Within SCAN+rVV10, hexagonal Hf4AlSnC2 [P-6m2] (remark: doubtful: it includes the strain energy of another functional's geometry) is found to have a formation energy of -0.83 eV/atom.